LDA gives LaInS2 (space group R-3m, No. 166) a cell volume per atom of 26.7 Å3/atom.
r2SCAN predicts that CdZn4O5 (space group I4/mmm, No. 139) (+1% biaxial strain in the (001) plane) has a cell volume per atom of 10.7 Å3/atom.
HSE06 gives CdZn2HgSe3Te (space group Cc, No. 9) a cell volume per atom of 27.5 Å3/atom.
rVV10 gives Lu2Br5 (space group P2_1/m, No. 11) a cell volume per atom of 28.6 Å3/atom.